Computed values

Task: estimate the transition-state theory on rev-vdW-DF2//r2SCAN+rVV10 result for methoxo(methyl)bis(methylcyclopentadienyl)hafnium adsorbed on a full inhibitor layer of butanal (bound by butanal → C4H7O* + ½ H2; 3.8 per nm²) on clean ruthenium (0001) surface (1.57 nm² cell) (remark: not checked against measurements; with estimated vibrations).
Answer: molecular desorption activation energy from the local Arrhenius slope at 250 °C 0.59 eV, log10[k_des,mol (s⁻¹)] at 150 °C 11.6 and log10[k_des,mol (s⁻¹)] at 250 °C 13.0

Task: estimate the r2SCAN on r2SCAN+rVV10 geometries result for a C atom (in C5HF6O2; bonded to H and 2 C) of reacted hexafluoroacetylacetone (enol) (split into C5HF6O2 (on Ga) and H (on O)) on amorphous InGaZnO4 with a surface OH density of 6.9 nm⁻² (coverage 0.86 per nm²) (remark: one small patch, and a learned potential made the glass; the surface is metastable, as it has a lower form; other products may be lower).
Answer: ground-state QTAIM charge of C 0.10 e

Q: What does r2SCAN+rVV10 give for a Si atom (bonded to 4 Cl, and to O of the surface) of intact adsorbed SiCl4 on bare monoclinic HfO2(-111) (coverage 0.76 per nm²) (remark: at best metastable, as a reacted form is lower)?
A: The Si-Cl bond length (min) is 2.11 Å, the longest Si–Cl bond is 2.21 Å, the length of the Si-O bond to the substrate is 1.68 Å and the vertical distance above the highest heavy atom of the adsorbate-free surface is 1.7 Å.

Task: estimate the HSE06-D3(BJ)//r2SCAN+rVV10 result for the reaction [C5H13O2Si]* + Ru(PhEt)(Et-chd) → [C5H13O2Si]Ru(PhEt)* + Et-chd (Ru(PhEt)(Et-chd) = (1-ethyl-1,4-cyclohexadiene)(ethylbenzene)ruthenium) at a full inhibitor layer of trimethoxy(propyl)silane (bound by Si(nPr)(OMe)3 + H* → SiC5H13O2* + CH4O; 2.8 per nm²), less one molecule per cell, on OH-terminated amorphous SiO2 (4.1 OH nm⁻²) (1.45 nm² cell) (remark: not checked against measurements; one patch of a glass that a learned potential made; the separated products may be too high; the slab has a lower form).
Answer: ΔE_rxn (separated reactants → separated products) 2.31 eV

Q: What does rev-vdW-DF2//r2SCAN+rVV10 give for pyridine adsorbed on bare Si(100), with buckled dimers (p(2×2)) (coverage 0.85 per nm², intact) (remark: the same calculation in r2SCAN+rVV10 missed its lab check)?
A: The adsorption energy (negative if bound) is -1.82 eV.

Task: estimate the optB88-vdW//rev-vdW-DF2 result for MoO2Cl2* dissociation to MoOCl2* + O* on H/Mo(321) with 10.8 H atoms/nm² (1.11 nm² cell) (remark: the same calculation in rev-vdW-DF2 missed its lab check on clean surfaces' barriers; a pose with a barely broken bond is lower; an adsorbed state may be short-lived; it may split as it lands; the layer rearranges into a higher form than its reference, and a lower one may exist).
Answer: ETS − EIS, with the adsorbed reactant as initial state 0.44 eV

Q: What does CCSD(T)//PBE0-D3(BJ) give for the gas-phase reaction PdCl2(tmeda) → PdCl(tmeda) + Cl (tmeda: tetramethylethylenediamine) (remark: not checked against measurements)?
A: The bond dissociation energy at 298 K (as an enthalpy) is 333.0 kJ/mol.

Q: What does transition-state theory on rev-vdW-DF2//r2SCAN+rVV10 give for tetrakis(dimethylamido)hafnium adsorbed on a full inhibitor layer of HCOOH (bound by HCOOH + NH2* → CHO2* + NH3; 4.3 per nm²), less one molecule per cell, on a-Si3N4 slab terminated by NH2 (4.3 nm⁻²) and NH (4.3 nm⁻²) (1.16 nm² cell) (remark: not checked against measurements; one patch of a glass that a learned potential made; the slab has a lower form; with estimated vibrations)?
A: The log10[k_des,mol (s⁻¹)] at 150 °C is 12.0.

Q: What does DFT-r2SCAN give for Co substituting for Cu at the (112)[1-10] symmetric tilt grain boundary in θ-CuAl2 (one solute atom per 0.83 nm²) (remark: not checked against measurements)?
A: The solute segregation energy to the energetically preferred site from a substitutional site in bulk CuAl2 (negative if bound) is -0.54 eV.